crystal	space group	case	theory	remark	result
zinc blende SiC	-	O on the C site (O_C), charge +2, no free-carrier scattering, 1e20 defects/cm³	PBEsol (partly with r2SCAN force constants) + T-matrix and Boltzmann transport	the same calculation in r2SCAN missed its lab check on dopants that give free carriers	average phonon-defect scattering rate at 2 THz due to the mass difference only 0.0015 ns⁻¹; average phonon-defect scattering rate at 3 THz due to the mass difference only 0.0081 ns⁻¹; average phonon-defect scattering rate at 4 THz due to the mass difference only 0.028 ns⁻¹; average phonon-defect scattering rate at 6 THz due to the mass difference only 0.18 ns⁻¹; average phonon-defect scattering rate at 8 THz due to the mass difference only 0.87 ns⁻¹; average phonon-defect scattering rate at 12 THz due to the mass difference only 0.71 ns⁻¹
β-Si3N4	P6_3/m, No. 176	B on the N site (B_N), 2c (on the threefold axis) N site, neutral, B relaxed off the site, 1e20 defects/cm³	HSE06 (partly with r2SCAN force constants) + T-matrix and Boltzmann transport	the same calculation in r2SCAN missed its lab check; this method makes the pure crystal's conductivity far too high	average phonon-defect scattering rate at 2 THz due to the mass difference only 0.0016 ns⁻¹; average phonon-defect scattering rate at 3 THz due to the mass difference only 0.011 ns⁻¹; average phonon-defect scattering rate at 4 THz due to the mass difference only 0.022 ns⁻¹; average phonon-defect scattering rate at 6 THz due to the mass difference only 0.16 ns⁻¹; average phonon-defect scattering rate at 8 THz due to the mass difference only 0.86 ns⁻¹; average phonon-defect scattering rate at 12 THz due to the mass difference only 5.7 ns⁻¹
diamond (C)	-	Cl at a substitutional site (Cl_C), charge +1, no free-carrier scattering, 1e20 defects/cm³	HSE06 (partly with r2SCAN force constants) + T-matrix and Boltzmann transport	the same calculation in r2SCAN missed its lab check on dopants that give free carriers; from a small supercell, whose images affect the defect strongly	average phonon-defect scattering rate at 4 THz due to the mass difference only 0.17 ns⁻¹; average phonon-defect scattering rate at 6 THz due to the mass difference only 1.1 ns⁻¹; average phonon-defect scattering rate at 8 THz due to the mass difference only 4.6 ns⁻¹; average phonon-defect scattering rate at 12 THz due to the mass difference only 73 ns⁻¹; average phonon-defect scattering rate at 16 THz due to the mass difference only 140 ns⁻¹; average phonon-defect scattering rate at 24 THz due to the mass difference only 67 ns⁻¹
zinc blende AlSb	-	Mg on the Al site (Mg_Al), charge -1, no free-carrier scattering, 1e20 defects/cm³	r2SCAN + T-matrix and Boltzmann transport	this method missed its lab check on dopants that give free carriers	average phonon-defect scattering rate at 0.5 THz due to the mass difference only 3.3e-05 ns⁻¹; average phonon-defect scattering rate at 1 THz due to the mass difference only 0.00065 ns⁻¹; average phonon-defect scattering rate at 1.5 THz due to the mass difference only 0.0066 ns⁻¹; average phonon-defect scattering rate at 2 THz due to the mass difference only 0.036 ns⁻¹; average phonon-defect scattering rate at 3 THz due to the mass difference only 0.044 ns⁻¹
cubic BAs	-	Sb on the B site (Sb_B), charge +2, no free-carrier scattering, 1e20 defects/cm³	r2SCAN + T-matrix and Boltzmann transport	this method missed its lab check on dopants that give free carriers	average phonon-defect scattering rate at 1.5 THz due to the mass difference only 0.64 ns⁻¹; average phonon-defect scattering rate at 2 THz due to the mass difference only 2.7 ns⁻¹; average phonon-defect scattering rate at 3 THz due to the mass difference only 39 ns⁻¹; average phonon-defect scattering rate at 4 THz due to the mass difference only 130 ns⁻¹; average phonon-defect scattering rate at 6 THz due to the mass difference only 36 ns⁻¹; average phonon-defect scattering rate at 8 THz due to the mass difference only 52 ns⁻¹
zinc blende AlAs	F-43m, No. 216	Sb on the As site (Sb_As), neutral, 1e20 defects/cm³	r2SCAN + T-matrix and Boltzmann transport	this method missed its lab check	average phonon-defect scattering rate at 0.5 THz due to the mass difference only 0.0063 ns⁻¹; average phonon-defect scattering rate at 1 THz due to the mass difference only 0.12 ns⁻¹; average phonon-defect scattering rate at 1.5 THz due to the mass difference only 0.93 ns⁻¹; average phonon-defect scattering rate at 2 THz due to the mass difference only 6.1 ns⁻¹; average phonon-defect scattering rate at 3 THz due to the mass difference only 26 ns⁻¹; average phonon-defect scattering rate at 4 THz due to the mass difference only 16 ns⁻¹
zincite (ZnO)	-	La on the Zn site (La_Zn), charge +1, no free-carrier scattering, 1e20 defects/cm³	PBEsol (partly with r2SCAN force constants) + T-matrix and Boltzmann transport	the same calculation in r2SCAN missed its lab check on dopants that give free carriers	average phonon-defect scattering rate at 1.5 THz due to the mass difference only 2.3 ns⁻¹; average phonon-defect scattering rate at 2 THz due to the mass difference only 16 ns⁻¹; average phonon-defect scattering rate at 3 THz due to the mass difference only 24 ns⁻¹; average phonon-defect scattering rate at 4 THz due to the mass difference only 18 ns⁻¹
beta-Ga2O3	-	P on the O site (P_O), threefold (two tetrahedral Ga neighbors) O site, charge +1, P relaxed off the site, no free-carrier scattering, 1e20 defects/cm³	HSE06 (partly with r2SCAN force constants) + T-matrix and Boltzmann transport	the same calculation in r2SCAN missed its lab check on dopants that give free carriers; the longest shear waves are probably too slow	average phonon-defect scattering rate at 1 THz due to the mass difference only 0.0034 ns⁻¹